DFT results

We ran GW (G₀W₀@r²SCAN) on the (11-20) surface of Li2TiN2 in P-3m1 (7.6 Å film) and found that its calculated E_g is 2.56 eV. We ran r2SCAN meta-GGA on the (11-20) surface of Zn2WMoN4 in P-6m2 (7.2 Å film) (remark: doubtful) and found that its work function φ is 4.07 eV. We ran DFT (PBEsol) on a substitutional Sn impurity at the Ge site in ZnCr2GeO6 in R3, No. 146 (1-in-4 replacement) and found that its total spin magnetic moment of the cell is 24 μB and its highest spin moment of any atom is 2.542 μB. We ran DFT (PBEsol) on a neutral C vacancy defect (next to 2 Mo, 3 Ti and 1 W) in WTi3Mo2C6 in C2/m, No. 12 (simulation box of 36 atoms) and found that its DOS within ~0.4 eV of E_F is 0.358 states/eV per atom. When a neutral Mo-on-Ta antisite defect (site 2 of 2) in Ta4Mo3 in R-3m, No. 166 (simulation box of 28 atoms) is calculated with optB88-vdW, the DOS within ~0.4 eV of E_F is 0.715 states/eV per atom. When Ga2Ge2O7 in C2/m, No. 12 is calculated with HSE12, the calculated smallest direct gap is 5.163 eV. We ran SOGGA11 on a neutral O vacancy defect (site 3 of 3) in Ti4CO5 in P-1, No. 2 (simulation box of 30 atoms) and found that its DOS within ~0.4 eV of E_F is 0.390 states/eV per atom. When a substitutional Gd impurity at the Nb site in Mg3Nb6O11 in P-3m1, No. 164 (1-in-12 replacement) is calculated with DFT (PBEsol), the ΔE_sub is 0.26 eV. We ran DFT (PBEsol) on BaZn3Ga4 in P4/mmm, No. 123 (remark: doubtful) and found that its DOS within ~0.4 eV of E_F is 0.384 states/eV per atom. We ran optB88-vdW on TaVB4 in P6/mmm and found that its DOS within ~0.2 eV of E_F is 0.410 states/eV per atom. We ran MS1 on a neutral As-on-In antisite defect (site 5 of 6) in In6N4PAs in P3m1, No. 156 (simulation box of 36 atoms) (remark: doubtful) and found that its total spin magnetic moment of the cell is 0.248 μB and its highest spin moment of any atom is 0.038 μB. We ran r2SCAN meta-GGA on Ti2OF5 in Imm2, No. 44 and found that its a-axis length is 5.508 angstrom, its length of lattice vector b is 7.593 angstrom and its unit-cell edge length c is 5.508 angstrom.